{"compound": "AuBe5-type ZrNi5", "space_group": "F-43m", "method": "vdW-DF-cx", "net magnetization [Bohr magnetons per atom]": 0.0}
{"compound": "cubic Pd2HfGa", "space_group": "Fm-3m", "method": "vdW-DF3-opt2", "net magnetization [Bohr magnetons per atom]": 0.0}
{"compound": "inverse spinel cobalt gallate", "space_group": "Imma", "method": "AM05", "remark": "in its own antiferromagnetic order", "net magnetization [Bohr magnetons per atom]": 0.0}
{"compound": "spinel zinc chromite", "method": "BEEF-vdW", "remark": "in its own antiferromagnetic order", "net magnetization [Bohr magnetons per atom]": 0.0}
{"compound": "tetragonal vanadyl molybdate", "space_group": "P4/n", "method": "PBE", "remark": "in its own antiferromagnetic order", "net magnetization [Bohr magnetons per atom]": 0.0}
{"compound": "cubic perovskite thallium manganese chloride", "method": "r²SCAN+U+rVV10", "remark": "in its own antiferromagnetic order", "net magnetization [Bohr magnetons per atom]": 0.0}
{"compound": "orthorhombic titanium(III) oxychloride", "space_group": "Pmmn", "method": "optB86b-vdW", "net magnetization [Bohr magnetons per atom]": 0.0}
{"compound": "V", "space_group": "Im-3m", "method": "HSEsol", "net magnetization [Bohr magnetons per atom]": 0.7}